Computed values

## low-density a-InGaZnO₄ (ρ = 5.53 g/cm³), Zn atom (bonded to 4 O; 3.46 Å from the defect) at an O vacancy (charge +2; the missing O was bonded to 1 Ga and 3 Zn; nearest metals Ga at 2.3 Å, Zn at 2.6 Å, Zn at 3.1 Å, Zn at 3.5 Å and Ga at 3.6 Å)
HSE06 on r²SCAN geometries results
remark: such values missed their lab check; a learned potential made the glass; the sign means little, as η is near 1
quadrupole coupling C_Q of ⁶⁷Zn: -27.5 MHz